First-principles data

r²SCAN run on β-Ga₂O₃ (space group C2/m) doped with 1.6×10²¹ cm⁻³ Se (2.78% substitution on the O sublattice), periodic array of neutral dopants, site beside 3 Ga (1 of them tetrahedral), at the undoped r2SCAN lattice, site symmetry m (remark: not checked against measurements) finished: average distance from Se to its nearest neighbors = 2.315 angstrom, shortest Se nearest-neighbor distance = 2.259 angstrom, maximum nearest-neighbor (NN) distance d_max of Se = 2.343 angstrom, distance of Se from the ideal lattice position = 0.52 angstrom, average bond length of the replaced host atom before doping = 1.909 angstrom